Calculated properties

According to r2SCAN, a single interstitial Li atom in a-SiOCN:H with 11% H (charge state +1, ground-state site in each structural model, averaged over models) (remark: this method missed its lab check; the glass is a bond-switching model) has a nearest-neighbor distance of Li of 2.01 Å.
According to r2SCAN, an interstitial Li impurity in hydrogenated silicon carbonitride dielectric (amorphous SiCN:H, [H] = 39 at.%) (charge state 0, ground-state site in each structural model, averaged over models) (remark: this method missed its lab check; the glass is a bond-switching model; charge or spin leaves the guest in some cells) has a nearest-neighbor distance of Li of 1.98 Å.
According to r2SCAN, Li substituting for Zr at the I2 intrinsic stacking fault on (0001) in hexagonal Zr [P6_3/mmc] has a shortest interatomic distance from Li at the site adjacent to the fault plane (closest site) of 3.201 Å, a Li nearest-neighbour distance far from the fault plane of 3.164 Å and a relaxation volume far from the fault of -5.9 Å³.
According to r2SCAN, interstitially incorporated Li in amorphous ZrO2 (charge state +1, ground-state site in each structural model, averaged over models) (remark: this method missed its lab check; a learned potential made the glass) has a nearest-neighbor distance of Li of 2.00 Å.